Within LAK ΔSCF on r²SCAN geometries, an In atom (neighbours O at 2.05, 2.08, 2.16, 2.27 and 2.29 Å; nearest metal Ga at 3.00 Å) in amorphous InGaO_x (In/Ga = 2/1) (quenched, defect-free, sample ID 8) (remark: not checked against measurements; a learned potential made the glass) is found to have an In 3d chemical shift in binding energy, referenced to the average of all In sites in the defect-free film of 0.35 eV.
An In atom (with a share of the trapped electrons; neighbours O at 2.16, 2.21, 2.22, 2.30 and 2.38 Å; nearest metal Ga at 2.72 Å; 2.41 Å from the defect) at an O vacancy (charge 0; the missing O was bonded to 2 In and 1 Ga; nearest metals Ga at 1.5 Å, In at 2.4 Å, In at 2.5 Å, Zn at 2.9 Å and Ga at 2.9 Å) in amorphous multicomponent oxide with In, Ga and Zn cations in a mole ratio of 2:3:1 was studied in HSE06 ΔSCF on r²SCAN geometries (remark: not checked against measurements; a learned potential made the glass), where its In 3d chemical shift in binding energy, referenced to the average of all In sites in the defect-free film equals -0.83 eV.
Within r²SCAN ΔSCF, an In atom (with a share of the trapped electrons; neighbours O at 2.08, 2.16, 2.24 and 2.35 Å; nearest metal Ga at 2.70 Å; 2.13 Å from the defect) at an O vacancy with one H 3.8 Å away (charge -1; as H on metal; the missing O was bonded to 3 Ga; the metals nearest to the vacant site are Ga at 1.4 Å, In at 2.1 Å, Zn at 2.4 Å, Ga at 3.3 Å and Ga at 3.4 Å) in amorphous multicomponent oxide with In, Ga and Zn cations in a mole ratio of 1:3:2 (remark: not checked against measurements; a learned potential made the glass; metals trap two of the electrons, and in HSE06 such forms are almost never as stable as charge +1; without the cell's charged background, about 0.2 eV higher per unit of positive charge) is found to have an In 3d chemical shift in binding energy, referenced to the average of all In sites in the defect-free film of -0.23 eV.
An In atom (neighbours O at 2.11, 2.14, 2.18, 2.18, 2.43 and 2.58 Å; nearest metal Zn at 3.20 Å; 2.19 Å from the defect) at an O vacancy (charge +2; the missing O was bonded to 3 In and 1 Zn; nearest metals In at 2.2 Å, Zn at 2.4 Å, In at 2.4 Å, In at 2.5 Å and Zn at 2.8 Å) in amorphous multicomponent oxide with In, Ga and Zn cations in a mole ratio of 2:1:3 was studied in HSE06 ΔSCF on r²SCAN geometries (remark: not checked against measurements; a learned potential made the glass; without the cell's charged background, about 0.2 eV higher per unit of positive charge), where its In 3d chemical shift in binding energy, referenced to the average of all In sites in the defect-free film equals 0.63 eV.
Within HSE06 ΔSCF on r²SCAN geometries, an In atom (neighbours O at 2.07, 2.14, 2.16 and 2.33 Å; H at 1.81 Å; nearest metal Zn at 3.30 Å; 1.81 Å from the defect) at an O vacancy holding two H (charge +2; as one H on metal and a hydroxyl; the missing O was bonded to 3 In; nearest metals In at 1.9 Å, In at 2.2 Å, In at 2.7 Å, In at 3.1 Å and In at 3.3 Å) in amorphous InZnO_x (In/Zn = 5/1) (remark: not checked against measurements; a learned potential made the glass; without the cell's charged background, about 0.2 eV higher per unit of positive charge) is found to have an In 3d chemical shift in binding energy, referenced to the average of all In sites in the defect-free film of 0.64 eV.
An In atom (neighbours O at 2.16, 2.23, 2.23, 2.27 and 2.31 Å; H at 1.86 Å; nearest metal Zn at 3.19 Å; 1.86 Å from the defect) at an O vacancy holding two H (charge +2; as one H on metal and a hydroxyl; the missing O was bonded to 2 In and 2 Zn; nearest metals Zn at 2.2 Å, In at 2.2 Å, Zn at 2.3 Å, In at 2.6 Å and In at 2.9 Å) in amorphous In-Zn oxide (In:Zn = 2:1) was studied in r²SCAN ΔSCF (remark: not checked against measurements; a learned potential made the glass; includes a lasting rearrangement of the glass; without the cell's charged background, about 0.2 eV higher per unit of positive charge), where its In 3d chemical shift in binding energy, referenced to the average of all In sites in the defect-free film equals -0.15 eV.
Within PBEsol ΔSCF on r²SCAN geometries, Ru on In's site in zinc-blende InP (F-43m) (charge +1, atom: In with 4 P at 2.55 to 2.63 Å, 4.1 Å from the defect) (remark: such values missed their lab check, which had only other elements; one k-point can split like atoms by about 0.3 eV) is found to have an In 3d binding energy shift with respect to the pristine bulk of 0.14 eV.
Within HSE06 ΔSCF on r²SCAN geometries, an In atom (with a share of the trapped electrons; neighbours O at 2.10, 2.20, 2.24 and 2.26 Å; nearest metal In at 2.75 Å; 2.78 Å from the defect) at an O vacancy holding one H (charge -1; as H on metal; the missing O was bonded to 4 In; nearest metals In at 2.0 Å, In at 2.4 Å, Zn at 2.6 Å, In at 2.8 Å and In at 2.8 Å) in amorphous multicomponent oxide with In, Ga and Zn cations in a mole ratio of 10:1:1 (remark: not checked against measurements; a learned potential made the glass; it may ionize in a larger cell; metals trap two of the electrons, and in HSE06 such forms are almost never as stable as charge +1; includes a lasting rearrangement of the glass; without the cell's charged background, about 0.2 eV higher per unit of positive charge) is found to have an In 3d chemical shift in binding energy, referenced to the average of all In sites in the defect-free film of -0.21 eV.
Within LAK ΔSCF on r²SCAN geometries, an In atom (with a share of the trapped electrons; neighbours O at 2.07, 2.12, 2.21 and 2.25 Å; nearest metal Zn at 2.87 Å; 2.32 Å from the defect) at an O vacancy holding one H (charge -1; as H on metal; the missing O was bonded to 3 In and 1 Zn; nearest metals In at 2.2 Å, In at 2.2 Å, Zn at 2.3 Å, In at 2.3 Å and In at 3.1 Å) in amorphous In-Zn oxide (In:Zn = 1:2) (remark: not checked against measurements; a learned potential made the glass; it may ionize in a larger cell; metals trap two of the electrons, and in HSE06 such forms are almost never as stable as charge +1; without the cell's charged background, about 0.2 eV higher per unit of positive charge) is found to have an In 3d chemical shift in binding energy, referenced to the average of all In sites in the defect-free film of -0.61 eV.
Within LAK ΔSCF on r²SCAN geometries, an In atom (with a share of the trapped electrons; neighbours O at 2.07, 2.17, 2.21 and 2.23 Å; nearest metal Zn at 3.04 Å; 1.83 Å from the defect) at an O vacancy with one H 3.8 Å away (charge -1; as H on metal; the missing O was bonded to 1 Ga and 2 Zn; the metals nearest to the vacant site are In at 1.6 Å, In at 1.8 Å, Zn at 1.9 Å, Zn at 3.5 Å and In at 3.6 Å) in amorphous multicomponent oxide with In, Ga and Zn cations in a mole ratio of 5:1:3 (remark: not checked against measurements; a learned potential made the glass; it may ionize in a larger cell; metals trap two of the electrons, and in HSE06 such forms are almost never as stable as charge +1; without the cell's charged background, about 0.2 eV higher per unit of positive charge) is found to have an In 3d chemical shift in binding energy, referenced to the average of all In sites in the defect-free film of -0.61 eV.
Within r²SCAN ΔSCF, an In atom (with a share of the trapped electrons; neighbours O at 2.09, 2.10, 2.21, 2.32 and 2.49 Å; nearest metal In at 2.89 Å; 4.07 Å from the defect) at interstitial H (charge -1; as a hydroxyl; nearest metals Zn at 2.6 Å, In at 2.7 Å, In at 3.0 Å, In at 3.1 Å and In at 3.1 Å) in amorphous multicomponent oxide with In, Ga and Zn cations in a mole ratio of 2:1:1 (remark: not checked against measurements; a learned potential made the glass; metals trap two of the electrons, and in HSE06 such forms are almost never as stable as charge +1; includes a lasting rearrangement of the glass; without the cell's charged background, about 0.2 eV higher per unit of positive charge) is found to have an In 3d chemical shift in binding energy, referenced to the average of all In sites in the defect-free film of -0.48 eV.
An In atom (with a share of the trapped electrons; neighbours O at 2.09, 2.10 and 2.11 Å; nearest metal In at 2.74 Å; 1.82 Å from the defect) at an O vacancy (charge 0; the missing O was bonded to 3 In and 1 Zn; nearest metals In at 1.8 Å, In at 2.1 Å, Zn at 2.4 Å, In at 2.4 Å and Ga at 2.9 Å) in amorphous In-Ga-Zn oxide (In:Ga:Zn = 3:1:1) was studied in LAK ΔSCF on r²SCAN geometries (remark: not checked against measurements; a learned potential made the glass), where its In 3d chemical shift in binding energy, referenced to the average of all In sites in the defect-free film equals -0.10 eV.